## NaAuPbTe₂ [P2/c, No. 13]
r2SCAN results
mean distance from Na to its 8 nearest neighbours: 3.241 Å